At the vdW-DF3-opt2 level, Cu8Al3(100) surface (space group C2/m) (11.9 Å thick) shows a density of states within about 0.2 eV of the Fermi level of 0.376 states/eV per atom.
At the AK13 level, CuAuF5 (space group C2/c) shows a largest spin moment on one atom of 0.739 μB.
According to DFT (PBEsol), HgZn3S4(11-20) surface (space group P3m1) (9.6 Å thick) has an ionization energy of 5.88 eV.
At the DFT-LDA level, SnPt11Al4 (space group Pm) (close dopant pair) shows a density of states within about 0.4 eV of the Fermi level of 0.256 states/eV per atom.
At the HISS level, SrCaNCl (space group R3m) shows a calculated smallest direct gap of 3.704 eV.
According to DFT (PBEsol), GaSn15Si12Ge20 (space group P1) has a density of states within about 0.4 eV of the Fermi level of 0.117 states/eV per atom.
According to PET-OMAD-S (machine-learned potential), La2PtSn2(010) surface (space group C2/m) (4.6 Å thick) has a surface energy of 0.97 J/m2.
At the N12-SX level, Mg on the Bi site (Mg_Bi) in Ca2Bi2Se5 (space group P-3m1) (substitution level 1/8) shows a calculated widest gap near the Fermi level of 1.478 eV and a calculated gap between filled and empty levels of 0.000 eV.
At the DFT (PBEsol) level, CrP2(100) surface (space group C2/m) (3.5 Å thick) shows a calculated band gap of 0.00 eV.
At the rigid-ion Morse (force field) level, Sr3CaGe2O8 (space group Amm2) shows a bulk modulus of 136 GPa.
At the HISS level, Co substituting for Rh in Rh2In9 (space group P21/c) (1 in 8) shows a density of states within about 0.4 eV of the Fermi level of 0.250 states/eV per atom.
At the HSE06 hybrid DFT level, NaLiMnI4 (space group I-4) shows a calculated band gap of 4.48 eV.